Calculated properties

compound	symmetry	case	functional	remark	result
reaction Ni(iPr-dad)2* → Ni(iPr-dad)* + iPr-dad* on Al/Ni-terminated NiAl(110) precovered with 12.2 Al per nm²	-	1.64 nm² cell, iPr-dad: 1,4-diisopropyl-1,4-diazabutadiene	r2SCAN+rVV10//rev-vdW-DF2	the same calculation in rev-vdW-DF2 missed its lab check on clean surfaces' barriers; the barrier may be too high, as the path starts above the reactants' lowest state; no saddle was found on the path; it binds differently on the clean surface; the clean surface's value is doubtful	E_max(covered) − E_max(clean) along the proposed path, each referenced to the gas 0.95 eV
the reaction SiHCl* → SiH* + Cl* on Ni/Si-terminated NiSi(010) (axes b < a < c)	-	-	harmonic transition-state theory on optB88-vdW//rev-vdW-DF2	the same calculation in rev-vdW-DF2 missed its lab check on barriers; the saddle is mainly another motion than the bond's breaking	log10(k_1/s⁻¹), forward step, T = 200 °C 8.7; log10(k_1/s⁻¹), forward step, T = 300 °C 9.4; log10(k_1/s⁻¹), forward step, T = 400 °C 10.0; log10 of the reverse rate constant in s⁻¹ at 300 °C, per site at unit coverages 7.6
Sn(OH)3-NHSn(OH)3 + H2O2 reaction (aq, Sn–N cleavage, O–O retained, cluster model of oxidized Sn nitride surface)	-	3 further explicit waters, etchant at 1 mol/L, a path on which the metal first binds the new group	ωB97M-V/C-PCM//B3LYP-D4	this method missed its lab check; the change with temperature is unreliable; the metal has fewer neighbors than in many solids, so may react far more easily than its film; the metal may hold too few waters; ωB97M-V's barriers on metals are below measured ones; forms with a further bridge, which can be much lower, were left out	log10 k (Eyring, per bond, k in s⁻¹, 80 °C, 1 M etchant) 3.8
aqueous conversion of [V(C2H4O2)(OH)(H2O)4]²⁺ (octahedral, triplet, ligand bound by 1 carboxyl O, protonated at carboxyl O) to [V(C2H3O2)(H2O)6]²⁺ (capped trigonal prismatic, triplet, ligand bound by 1 carboxyl O)	-	balanced by liquid water; ligand, in any protonation state: acetate	LC-ωPBE-D3(BJ)/SMD//B3LYP-D4 with no outer waters	not checked against measurements	change in standard Gibbs free energy at 25 °C 46.9 kJ/mol
TiSi2	Cmcm	C49 structure, axes a < c < b, in shear on (010) along [100], other stresses relaxed	RPBE	the same calculation in r2SCAN missed its lab check; in r2SCAN an instability sets in before the peak	ideal shear strength (first maximum of the true stress) 14.8 GPa
initially unpassivated ZrN(100) with fluorine adsorbed to an areal density of 19.1 atoms/nm²	-	reaction HF(g) → F(surface) + 1/2 H2(g), 0.84 nm² cell	rev-vdW-DF2//r2SCAN+rVV10	not checked against measurements; a rebuilt layer, which a real surface needn't reach; the slab may be too thin	avg. reaction energy, zero to current coverage -1.48 eV
zinc-blende ZnS(110) with 1 ML of H2S (one per surface Zn), one-third dissociated into SH and H	-	band of the Mo-S stretch of S bonded to Mo and Zn (one mode per cell) at the reacting site after the step S-H* + MoO2Cl2 → S-MoO2Cl* + HCl, 1.2 nm² cell	rev-vdW-DF2	not checked against measurements; the product may have lower forms	integrated IR absorption intensity per cell, polarised along the surface normal 23 km/mol
gaseous Sc(vinyl)3⁺	-	doublet, rearranged, cation of: trivinylscandium	ωB97X-D3(BJ)	-	charge on the Sc atom from Hirshfeld population analysis (HPA) 0.75 e; spin population (Hirshfeld) of the scandium atom 0.38
the gas-phase dissociative ionization e⁻ + ZrCp(NMe2) → Zr(NMe2) + Cp⁺ + 2 e⁻	-	-	CCSD(T)//ωB97X-D3(BJ)	not checked against measurements; a ground state's spin is unsure	thermodynamic energy threshold E_thr at 0 K 12.80 eV
amorphous In-Ga-Zn oxide (In:Ga:Zn = 2:3:1)	-	Zn atom (bonded to 4 O at 1.96 to 2.03 Å), defect-free, quenched sample 3	HSE06 on r2SCAN geometries	such values missed their lab check; a learned potential made the glass; the sign means little, as η is near 1	⁶⁷Zn NMR quadrupolar coupling parameter C_Q -12.1 MHz
Si vacancy with 3 added H atoms near the Si3N4/Si(001) interface	-	1.2 Å into the Si from interface 1	DFT (r2SCAN)	one site in one model; includes a wider rearrangement of the stack; the carrier is trapped on other atoms nearby; not checked against measurements	passivation energy gain relative to 3 free H atoms (positive = bound), for charge -1 both with and without the added atoms 8.00 eV; E_b(3 H), free-atom reference, positive if bound, E_F = E_VBM + E_g/2 of Si 8.20 eV; energy to remove 3 H atoms to the free-atom limit, Fermi level at the bottom of the Si conduction band 8.00 eV
bare amorphous InGaZnO4 substrate	-	C atom (bonded to 3 H and N; one of 8 alike) of intact adsorbed Zr(NMe2)4, coverage 0.86 per nm²	PBEsol ΔSCF on r2SCAN+rVV10 geometries	not checked against measurements; one small patch, and a learned potential made the glass; partly dissociated, with a bond stretched by over 18%	C 1s XPS binding-energy shift referenced to the 8-atom mean for C bonded to 3 H and N in gaseous Zr[N(CH3)2]4 0.30 eV
zinc-blende SiGe	F-43m	Hg on Si's site, an ordered alloy, charge 0, spin 1, about C3v symmetry, nucleus: Si with 4 Ge at 2.40 Å, 5.97 Å from the atom with the most spin, mean of 6 alike	PBEsol on HSE06 geometries	the ground state is unsure	atomic spin population (Voronoi partitioning) 0.017 electrons
unpassivated Ge(111)-2×2 surface with germanium adatoms	-	neutral N atom on Ge's site, 1.66 nm² cell	rev-vdW-DF2//r2SCAN+rVV10	r2SCAN+rVV10 missed its lab check; may include the trapping of the dopant's carrier	E_seg(L6→L1, threefold), negative for favourable segregation -1.24 eV; ΔE_seg(L6→L3), negative for favourable segregation -0.70 eV
missing O atom with 2 H atoms added, near the boundary of amorphous ZrO2 on amorphous Al2O3	-	0.1 Å into the amorphous Al2O3 from interface 1	hybrid DFT (HSE06)	one site in one model; the passivant doesn't stay bonded at the defect; the defect moves or rebonds away from this site; its depth differs with its charge; this method missed its lab check	E(+4/0) − E_V, with E_V of amorphous ZrO2 3.47 eV
product complex of the gas-phase protolysis Ta((CH3)3CN)(N(CH3)2)3 + (CH3)2NNH2 → Ta(CH3N(CH3)NH)((CH3)3CN)(N(CH3)2)2 + HN(CH3)2	-	singlet	PBE0-D3(BJ)//ωB97X-D3(BJ)	not checked against measurements	ΔH_298 with respect to the isolated reactants -67.2 kJ/mol